Simulation summary

Formula; System; Functional; Remark; Result
O-covered TiN(111) (1 ML O in the sites the next N layer would occupy), 1/3 of the O carrying H; acetic acid adsorbed, 0.93 nm² cell; r²SCAN+rVV10; -; "nearest-neighbor distance from the molecule's H to surface O 1.59 Å; nearest-neighbor distance from the molecule's O to surface H 1.67 Å; relative lengthening of the molecule's most elongated O-H bond upon adsorption 4 %; Bader charge of the adsorbate -0.01 e"
amorphous SiO2 with 4.1 OH/nm²; "bis(cyclopentadienyl)cobalt adsorbed on a full inhibitor layer of bis(dimethylamino)dimethylsilane (bound by SiMe2(NMe2)2 + H* → SiC4H12N* + C2H7N; 2.1 per nm²), less one molecule per cell,, 1.45 nm² cell"; r²SCAN+rVV10; "one patch of a glass that a learned potential made; the reference layer relaxed to a lower form; the slab has a lower form"; "nearest-neighbor distance from the molecule's H to surface O 2.38 Å; z-position of the precursor Co relative to the top heavy atom of the undisturbed layer -0.3 Å; Bader charge of the adsorbate 0.01 e"
amorphous Ta2O5 with 4.7 OH/nm²; "H2 adsorbed on a full inhibitor layer of butanethiol (bound by BuSH + OH* → C4H9S* + H2O; 3.1 per nm²), 1.27 nm² cell"; r²SCAN+rVV10; "one patch of a glass that a learned potential made; the slab has a lower form"; "nearest-neighbor distance from the molecule's H to surface O 2.48 Å; Bader charge of the adsorbate 0.00 e"
β-Si3N4(0001) with 6.0 OH and 6.0 NH per nm², carrying the product of O-H* + Ru(tmm)(CO)3 → O-Ru(CO)3(tmm·H)*; H2 adsorbed, 1.50 nm² cell; r²SCAN+rVV10; the slab has a lower form; "nearest-neighbor distance from the molecule's H to surface O 2.65 Å; Bader charge of the adsorbate 0.00 e"
bare Cu(111) surface; "H2 adsorbed on a full inhibitor layer of acetic acid (bound by AcOH → C2H3O2* + ½ H2; 6.7 per nm²), 1.48 nm² cell"; r²SCAN+rVV10; -; "nearest-neighbor distance from the molecule's H to surface O 2.52 Å; Bader charge of the adsorbate 0.00 e"
amorphous Al2O3 with 7.2 OH per nm²; "Mo(C6H6)2 adsorbed on a full inhibitor layer of bis(dimethylamino)dimethylsilane (bound by SiMe2(NMe2)2 + H* → SiC4H12N* + C2H7N; 1.8 per nm²), 1.11 nm² cell"; r²SCAN+rVV10; "one patch of a glass that a learned potential made; the slab has a lower form"; "nearest-neighbor distance from the molecule's H to surface O 2.47 Å; z-position of the precursor Mo relative to the top heavy atom of the undisturbed layer 2.5 Å; Bader charge of the adsorbate 0.01 e"
wurtzite CoO(0001) with 5.7 bridging OH per nm² (a model of cobalt's native oxide); "H2O adsorbed on a full inhibitor layer of acetic acid (bound by AcOH + OH* → C2H3O2* + H2O; 5.7 per nm²), 1.40 nm² cell"; r²SCAN+rVV10; -; "nearest-neighbor distance from the molecule's H to surface O 1.88 Å; Bader charge of the adsorbate -0.02 e"
amorphous HfO2 with 6.7 OH per nm²; "methoxo(methyl)bis(methylcyclopentadienyl)hafnium adsorbed on a full inhibitor layer of (dimethylamino)trimethylsilane (bound by SiMe3(NMe2) + H* → SiC3H9* + C2H7N; 2.5 per nm²), less one molecule per cell,, 1.19 nm² cell"; r²SCAN+rVV10; one patch of a glass that a learned potential made; "nearest-neighbor distance from the molecule's H to surface O 2.36 Å; z-position of the precursor Hf relative to the top heavy atom of the undisturbed layer -0.9 Å; Bader charge of the adsorbate -0.01 e"
amorphous TiO2 with 4.1 OH/nm²; "tricarbonyl(trimethylenemethane)ruthenium adsorbed on a full inhibitor layer of ethanol (bound by EtOH + OH* → C2H5O* + H2O; 4.1 per nm²), less one molecule per cell,, 1.46 nm² cell"; r²SCAN+rVV10; one patch of a glass that a learned potential made; "nearest-neighbor distance from the molecule's H to surface O 2.39 Å; z-position of the precursor Ru relative to the top heavy atom of the undisturbed layer 0.6 Å; Bader charge of the adsorbate 0.00 e"
amorphous WO3 slab with a surface OH density of 4.1 per nm², modeling the native oxide on tungsten; "tetrakis(dimethylamido)hafnium adsorbed on a full inhibitor layer of trimethoxy(propyl)silane (bound by Si(nPr)(OMe)3 + H* → SiC5H13O2* + CH4O; 2.0 per nm²), less one molecule per cell,, 1.46 nm² cell"; r²SCAN+rVV10; one patch of a glass that a learned potential made; "nearest-neighbor distance from the molecule's H to surface O 2.30 Å; z-position of the precursor Hf relative to the top heavy atom of the undisturbed layer 0.3 Å; Bader charge of the adsorbate 0.16 e"